| Formula | Case | Method | Remark | Result |
|---|---|---|---|---|
| cyclo[C(C(CH)(CH2))CH(O)CHC(C)CHCH]* + O* → cyclo[C(C(C)(CH2))CH(O)CHC(C)CHCH]* + OH* on Ru(0001) | - | optB88-vdW//rev-vdW-DF2 | not checked against measurements | ΔrE for separately adsorbed species 0.49 eV |
| decomposition of adsorbed cyclo[CH2CH2CH2CHCH2CH2CHCH] to adsorbed 1,5-cyclooctadiene and adsorbed H on Ir(111) | cod: 1,5-cyclooctadiene | rev-vdW-DF2 | not checked against measurements | ΔrE for separately adsorbed species -0.05 eV |
| (100) surface of Si0.5Ge0.5 in the 2×1 reconstruction with one Cl at each end of every dimer | etch step (*Si)GeCl3 → *SiCl + GeCl2(g) (GeCl2 leaving; once the site has reacted with 2 HCl), at the Ge that starts bonded to Cl at 2.15, Cl at 2.16, Cl at 2.16 and Si at 2.45 Å, whose 2.16 Å bond breaks, whose 2.45 Å bond breaks, 1.22 nm² cell | RPBE//r2SCAN+rVV10 | not checked against measurements; includes the strain of a crowded layer; may include the relief of strain in an etched pit; one random arrangement of the alloy | reaction energy (to the adsorbed products, before desorption) -1.04 eV |
| Al(C2H5)2I* → Al(C2H5)2* + I* on the Al-terminated Al3Ti(110) surface | - | RPBE//rev-vdW-DF2 | this method puts whole depositions too far uphill | ΔrE for separately adsorbed species -0.25 eV |
| bare W(110) | reaction AlCl3 → AlCl2* + Cl* at a full inhibitor layer of butanethiol (bound by BuSH → C4H9* + S* + ½ H2; 2.7 per nm²), 1.48 nm² cell | rev-vdW-DF2//r2SCAN+rVV10 | not checked against measurements; the inhibitors move aside, over an unknown barrier | ΔEr for forming the adsorbed products from the non-interacting reactants -1.74 eV |
| β-Si3N4(0001) with mixed OH/NH termination (6.0 and 6.0 groups per nm², respectively) | reaction RuCpEt(CO)2 → Ru(C5H5)Et(CO)* + CO (RuCpEt(CO)2 = dicarbonyl(cyclopentadienyl)(ethyl)ruthenium), 1.50 nm² cell | HSE06-D3(BJ)//r2SCAN+rVV10 | not checked against measurements; the slab has a lower form | ΔEr for forming the adsorbed products from the non-interacting reactants 0.91 eV; net reaction energy with reactants and products at infinite separation 1.01 eV; by-product desorption energy 0.10 eV |
| aminated monoclinic HfO2(001), with 3.8 bridging NH2 and 3.8 bridging OH per nm² | etch step *Hf + *OH + HI(g) → *Hf-I + H2O(g) (HI turning OH into H2O), 1.06 nm² cell | HSE06-D3(BJ)//r2SCAN+rVV10 | not checked against measurements; other bonds change too; the surface is metastable, as it has a lower form | reaction energy ΔE = E(separated products) − E(separated reactants) 0.51 eV; energy of reaction from the isolated reactants to the adsorbed products, without desorption -1.73 eV; E_des of the gaseous product 2.23 eV |
| amorphous SiO2 surface with an OH density of 4.1 nm⁻² | reaction O-H* + Ru(PhEt)(Et-chd) → O-Ru(PhEt)(Et-chd·H)* (Ru(PhEt)(Et-chd) = (1-ethyl-1,4-cyclohexadiene)(ethylbenzene)ruthenium) at a full inhibitor layer of acetic acid (bound by AcOH + OH* → C2H3O2* + H2O; 3.4 per nm²), 1.45 nm² cell | r2SCAN+rVV10 | not checked against measurements; a spectator ligand has slipped on or left its metal; one patch of a glass that a learned potential made; the slab has a lower form | ΔEr for forming the adsorbed products from the non-interacting reactants 1.04 eV |
| SiO* → O* + Si* on Al/Ni-terminated NiAl(110) | - | optB88-vdW//rev-vdW-DF2 | not checked against measurements | ΔrE for separately adsorbed species 0.13 eV |
| the reaction CCC* → C2* + C* on Al/Co-terminated CoAl(110) | - | r2SCAN+rVV10//rev-vdW-DF2 | not checked against measurements; the energy of spin polarization is rev-vdW-DF2's; the program warned about an electronic state; the slab's lower magnetic state isn't used | ΔrE for separately adsorbed species 0.11 eV |
| the reaction H2* + O* → OH* + H* on Mo(110) precovered with 8.0 O per nm² | 1.12 nm² cell | optB88-vdW//rev-vdW-DF2 | not checked against measurements | ΔrE for separately adsorbed species -0.13 eV |
| the reaction CH3O* → HCHO* + H* on Si-terminated PtSi(011) (axes b < a < c) | - | r2SCAN+rVV10//rev-vdW-DF2 | not checked against measurements | ΔrE for separately adsorbed species 0.03 eV |
| the reaction CH3* → CH2* + H* on Al/Sc-terminated Al3Sc(111) | - | optB88-vdW//rev-vdW-DF2 | not checked against measurements | ΔrE for separately adsorbed species -0.34 eV |
| bare copper(111) | reaction 2 CH3SO3* → C2H6SO3* + SO3* at a full inhibitor layer of methanesulfonic acid (bound by MeSO3H → CH3SO3* + ½ H2; 5.4 per nm²), 1.48 nm² cell | r2SCAN+rVV10 | this method missed its lab check on layers' densities and losses; other bonds change too; the products may lie far above their lowest places | reaction energy to the adsorbed products 1.25 eV |
| the reaction Rh(CH2CHCHCH2)(Cp)* → Rh(CH2CHCCH2)(Cp)* + H* on Rh(211) | - | r2SCAN+rVV10//rev-vdW-DF2 | this method puts whole depositions too far uphill; the slab's lower magnetic state isn't used | ΔrE for separately adsorbed species -0.84 eV |
| the reaction MoO2N* → MoO2* + N* on Mo/N-terminated β-Mo2N(001) | - | optB88-vdW//rev-vdW-DF2 | this method puts whole depositions too far uphill | ΔrE for separately adsorbed species -0.45 eV |